DFT results

r²SCAN predicts that Zr$_{19.6}$Hf$_{11.2}$Al$_{3}$O$_{66.2}$ glass (remark: a learned potential made the glass) has an ε(0) of 19.9. r²SCAN+rVV10 predicts that Si$_{33.9}$Zr$_{3.8}$O$_{36.1}$N$_{26.2}$ glass (remark: a learned potential made the glass) has a density of 3.028 g/cm3, a Young's modulus of 147 GPa, a cation coordination number (mean) of 4.17, a mean nearest-neighbour bond distance of 1.743 Å and a formation energy per atom of -2.14 eV atom⁻¹. r²SCAN with HSE06's shift gives amorphous Hf84Ti16 oxide (remark: a learned potential made the glass) a computed E$_{g}$ (Tauc) of 4.34 eV and a n(633 nm) of 2.143. r²SCAN predicts that melt-quenched amorphous Si–O–N (36.3 at.% Si, 45.9 at.% O and 17.8 at.% N) (remark: a learned potential made the glass) has an ε(0) of 5.13. r²SCAN+rVV10 gives amorphous Ti60Al25Ge15 oxide (remark: a learned potential made the glass) a density of 3.904 g/cm3, a Young's modulus of 128 GPa, a cation coordination number (mean) of 5.30, a mean nearest-neighbour bond distance of 1.896 Å and a formation energy per atom of -3.02 eV atom⁻¹. r²SCAN with HSE06's shift gives B$_{24.1}$Si$_{11.7}$Al$_{1.9}$O$_{62.3}$ glass (remark: a learned potential made the glass) a computed E$_{g}$ (Tauc) of 7.93 eV and a n(633 nm) of 1.466. r²SCAN+rVV10 gives Al$_{14.3}$Hf$_{12.4}$Y$_{10.9}$O$_{62.5}$ glass (remark: a learned potential made the glass) a density of 6.079 g/cm3, a Young's modulus of 130 GPa, a cation coordination number (mean) of 5.68, a mean nearest-neighbour bond distance of 2.084 Å and a formation energy per atom of -3.59 eV atom⁻¹. r²SCAN with HSE06's shift predicts that Hf$_{17.9}$Zr$_{10}$Al$_{6.5}$O$_{65.6}$ glass (remark: a learned potential made the glass) has a computed E$_{g}$ (Tauc) of 5.35 eV and a n(633 nm) of 2.066. r²SCAN+rVV10 predicts that Si$_{21.2}$Al$_{5.2}$Ti$_{5.2}$B$_{3.1}$O$_{65.3}$ glass (remark: a learned potential made the glass) has a density of 2.441 g/cm3, a Young's modulus of 68.7 GPa, a cation coordination number (mean) of 4.02, a mean nearest-neighbour bond distance of 1.661 Å and a formation energy per atom of -2.99 eV atom⁻¹. HSE06 gives Mg$_{20.6}$Al$_{11.5}$Ta$_{5.4}$Si$_{3.7}$O$_{58.8}$ glass (remark: a learned potential made the glass) a computed electronic band gap taking tail states into account of 5.12 eV. r²SCAN+rVV10 gives amorphous Al32P23Si23B22 oxide (remark: a learned potential made the glass) a density of 2.366 g/cm3, a Young's modulus of 60.0 GPa, a cation coordination number (mean) of 3.87, a mean nearest-neighbour bond distance of 1.608 Å and a formation energy per atom of -2.78 eV atom⁻¹. r²SCAN+rVV10 predicts that amorphous Sn68Zn32 oxide (remark: a learned potential made the glass) has a density of 6.303 g/cm3, a Young's modulus of 118 GPa, a cation coordination number (mean) of 5.37, a mean nearest-neighbour bond distance of 2.049 Å and a formation energy per atom of -1.70 eV atom⁻¹. r²SCAN+rVV10 gives Hf$_{24.3}$Si$_{11.4}$O$_{50.2}$N$_{14.1}$ glass (remark: a learned potential made the glass) a density of 7.509 g/cm3, a Young's modulus of 132 GPa, a cation coordination number (mean) of 5.40, a mean nearest-neighbour bond distance of 2.005 Å and a formation energy per atom of -2.99 eV atom⁻¹. r²SCAN with HSE06's shift predicts that Al$_{30.6}$Ta$_{6.7}$O$_{62.7}$ glass (remark: a learned potential made the glass) has a computed E$_{g}$ (Tauc) of 5.28 eV and a n(633 nm) of 1.784. r²SCAN gives amorphous Hf50Zr50 oxynitride with 25% N (remark: a learned potential made the glass) an ε(0) of 25.3. r²SCAN with HSE06's shift predicts that Ga$_{23.2}$Al$_{8.5}$Sn$_{6.9}$O$_{61.4}$ glass (remark: a learned potential made the glass) has a n(633 nm) of 1.888.